YScSe2O6F2 (Pm) | r2SCAN meta-GGA (remark: doubtful) | harmonic mean of the directional hole effective masses: 2.000 m_0
ScYPtGa (Amm2, no. 38) | HSE06 hybrid DFT | theoretical energy gap: 0.0 eV
L12 Pd3Cu | HSE06 hybrid DFT | volume: 14 Å³/atom
RhAsSe (P2_13, no. 198) | DFT (PBEsol) | highest Γ-point phonon frequency of the simulation cell: 276.6 cm-1
Ga2AlSbTe3 (Cm) | DFT-LDA (remark: without LO-TO splitting) | maximum zone-center phonon frequency (no LO-TO splitting): 359 cm-1
VWIr2 (Cmmm, no. 65) | TPSS | theoretical energy gap: 0.0 eV
In4AlAs2P3 (Imm2, no. 44) | r2SCAN meta-GGA | harmonic mean of the directional hole effective masses: 0.173 m_0
Nb3Mo2Ru (P4/mmm), on the lattice of V3Mo2Ru | DFT-LDA | DOS within ~0.2 eV of EF: 0.585 states/eV per atom
TiGeO4 (I-4m2, no. 119), under biaxial strain of +2.4% in the (001) plane | PBEsol+SOC | theoretical direct gap Eg,dir: 2.618 eV
YB (P21/m) | r2SCAN meta-GGA | volume: 18 Å³/atom
Ca2ScC3 (Immm, no. 71), same cell size and shape as Ca2ScO3 | MS1 | DOS within ~0.2 eV of EF: 0.940 states/eV per atom
Ga3P2As (I-4m2, no. 119), under biaxial strain of -1% in the (001) plane | DFT-LDA | theoretical energy gap: 1.2 eV
Zr6Cr3NiIr2 (Cmmm) | r2SCAN meta-GGA | lowest optical-branch frequency at the BZ center (negative for an imaginary mode): 66.59 cm-1
TiVMoIr (F-43m, no. 216) | DFT (PBEsol) | lowest optical-branch frequency at the BZ center (negative for an imaginary mode): 195.0 cm-1 | electron-phonon coupling strength λ: 0.168 | electronic MFP λe (T = 300 K): 17.87 nm
In4SiGeS2Te4 (Amm2, no. 38), at 1.5 gigapascals | DFT (PBEsol) | volume: 25 Å³/atom
InGa2Sb2P (Cmc2_1, no. 36) | B1WC | theoretical energy gap: 0.5 eV
CaPdZnGa2 (I-4m2, no. 119) | SCAN | DOS within ~0.2 eV of EF: 0.435 states/eV per atom
Zr3V3C5N (P4/mmm, no. 123) | MACE-MPA-0 (machine-learned potential) | volume: 11 Å³/atom
NaBeSb (P4/nmm, no. 129), same cell size and shape as NaBeAs | r2SCAN meta-GGA | theoretical energy gap: 0.7 eV
RbNaZn2Sb2 (P-3m1, no. 164) | DFT (PBEsol) (remark: without LO-TO splitting) | maximum zone-center phonon frequency (no LO-TO splitting): 208 cm-1
Sr4H5F3 (P-43m, no. 215) | EV93 | electron effective mass: 1.15 m_0
CuInSO (C2/m, no. 12) | r2SCAN+D3(BJ) | ΔEf: -0.9 eV atom⁻¹
ZrSi2C3 (Imm2), -1.2% biaxial strain in the (100) plane | r2SCAN meta-GGA | strain energy per atom: 5.314 meV atom⁻¹ | mean biaxial stress (tension positive): -5.853 GPa
Nb2CSeTe (Cm, no. 8) | HSE06+D3(BJ) | volume: 17 Å³/atom
ordered Hf0.25Zr0.75Pd2 (Immm, no. 71) | rVV10 (remark: doubtful: it includes the strain energy of another functional's geometry) | ΔEf: -0.7 eV atom⁻¹
K2TeO4 (I4/mmm, no. 139) | MACE-MPA-0 (machine-learned potential) (remark: without LO-TO splitting) | maximum zone-center phonon frequency (no LO-TO splitting): 665 cm-1
ordered GaP0.5As0.5 (Pmn2_1, no. 31) | r2SCAN meta-GGA | volumetric mass density: 4.748 g/cm3 | average nearest-neighbour interatomic distance: 2.381 Å | lattice parameter along the a axis: 3.932 Å | b-axis lattice constant: 7.867 Å | lattice parameter c: 5.548 Å | mean Ga-site bond distance (CN = 4): 2.407 Å
Cd4Hg2Se2TeS3 (C2, no. 5), at 2 gigapascals | Stillinger-Weber (force field) | lowest optical-branch frequency at the BZ center (negative for an imaginary mode): 68.65 cm-1
ZnPbBi2 (I-42d, no. 122) | PET-OMat-S (machine-learned potential) (remark: without LO-TO splitting) | maximum zone-center phonon frequency (no LO-TO splitting): 156 cm-1
RbZnAlBr6 (P312, no. 149) | r2SCAN meta-GGA (remark: without LO-TO splitting) | maximum zone-center phonon frequency (no LO-TO splitting): 308 cm-1
hexagonal Ga2S3 (P6_1, no. 169), under biaxial strain of -1% in the (11-20) plane | DFT (PBEsol) | static relative permittivity: 10 [observed: unstrained Ga2S3 (γ, F-43m): static permittivity = 7.5 (298 K, infrared reflectivity)]
Rb2NaZrOF5 (I4mm) | r2SCAN+D3(BJ)-ATM | ΔEf: -3.4 eV atom⁻¹